Computed values

With PBEsol, we obtain for Rh$_4$NiPdZn$_6$ (space group I4/mmm) a density of states within about 0.4 eV of the Fermi energy of 0.601 states/eV per atom.

Calculations on HfTi$_2$Cr$_2$N$_5$ (space group R3m) with SevenNet-l3i5 (machine-learned potential) yield a min. optical phonon freq. at Γ (imag. as negative) of 34.58 cm^-1.

Calculations on CsNbI$_5$Cl (space group P1) with evGW0@r2SCAN yield a calculated minimum direct energy gap of 1.962 eV.

Calculations on TaW$_2$S$_4$Se$_2$ (space group P3m1) ((0001) biaxial strain, ε = +0.75%) with r2SCAN+D3(BJ) yield a lattice parameter a of 3.283 Å, a unit-cell parameter c of 19.32 Å, a calculated density of 7.687 g/cc, an avg. NN distance r$_{NN}$ of 2.474 Å, a distance from sulfur to the closest atom in its first coordination shell of 2.431 Å and a d$_{max}$ from S to its first coordination shell of 2.433 Å.

Calculations on MnAuLi (space group I4mm) with PBEsol yield a C$_{33}$ of 142.0 GPa, a C$_{44}$ of 44.07 GPa, a largest local magnetic moment (spin contribution) of 3.840 μB and an orbital contribution to the magnetic moment of the most magnetic element of -0.003 μB.

Calculations on YRu (space group Pm-3m) with PET-OMAD-S (machine-learned potential) yield a longitudinal wave speed c$_L$ in a polycrystal of 4.397 km/s, a shear sound speed (polycrystalline) of 2.128 km/s and a Debye temperature (elastic) of 267.5 K.

With rev-vdW-DF2, we obtain for TiZrS$_2$Se$_2$ (space group P$\bar{3}$m1) a volume of 21.9 Å^3/atom.

Calculations on ordered NaSe$_{0.5}$S$_{0.5}$ (space group P6$_3$mc) ((10$\bar{1}$0) biaxial strain, ε = -1.6%) with PBEsol yield an electron effective mass m* of 0.36 m0.